{"compound": "dried amorphous SiO2 substrate with exposed, strained silicon sites and 1.4 × 10¹⁴ free OH groups per cm²", "system": "C atom (in C4H8O; bonded to H, O and C, and to O of the surface) of reacted butanal (inserted into a surface Si-O bond), θ = 0.69 nm⁻²", "method": "HSE06 ΔSCF on r2SCAN+rVV10 geometries", "remark": "its lab check passed, but had no case like this; one small patch, and a learned potential made the glass; the surface is metastable, as it has a lower form; other products may be lower", "core-level C 1s binding energy (from the vacuum level of the adsorbate-free surface, calibrated to one measured line) [eV]": 294.02}
{"compound": "W (110), bare", "system": "reaction [C4H4N]* + Mo(CO)6 → [C4H4N]Mo(CO)5* + CO at a full inhibitor layer of pyrrole (bound by pyrrole → C4H4N* + ½ H2; 4.7 per nm²), less one molecule per cell,, 1.48 nm² surface unit cell, gas-phase pressure of 10 Pa", "method": "transition-state theory on r2SCAN+rVV10", "remark": "not checked against measurements; from a constrained structure, not a true saddle; the final products' energy is unknown; with estimated vibrations", "log10 of the net rate per site in s⁻¹, ignoring competing reactions (150 °C)": -33.6, "log10 of the net rate per site in s⁻¹, ignoring competing reactions (250 °C)": -27.7, "log10 of the net rate per site in s⁻¹, ignoring competing reactions (350 °C)": -23.6}